r2SCAN meta-GGA gives an O atom (bonded to 3 In and 1 Zn; 3.80 Å from the defect) at an O vacancy holding one H (charge +1; as H on metal; the missing O was bonded to 4 Zn; nearest metals Zn at 1.8 Å, Zn at 1.8 Å, Zn at 2.0 Å, Zn at 2.4 Å and Zn at 3.1 Å) in amorphous indium-zinc oxide (1:2 In:Zn) (remark: not checked against measurements; a learned potential made the glass; without the cell's charged background, about 0.2 eV higher per unit of positive charge; with the core hole its sign may differ) an initial-state O 1s binding-energy shift (relative to its element's mean in the defect-free film) of 0.01 eV and an initial-state O 1s binding-energy shift (relative to the same atom without the defect) of 0.02 eV.
rev-vdW-DF2 gives SiH$_{2}$I$_{2}$* dissociation to SiH$_{2}$I* and I* on the Co/Si-terminated CoSi(100) surface with 13.7 preadsorbed Si atoms per nm² (supercell area of 1.17 nm²) a I-Si distance in the transition state (breaking bond) of 2.77 Å, a magnitude of the transition state's imaginary frequency (rigid slab) of 38 cm-1, a net Bader charge on the adsorbate in the transition state of -0.23 e and a zero-point correction to the forward barrier of -0.04 eV.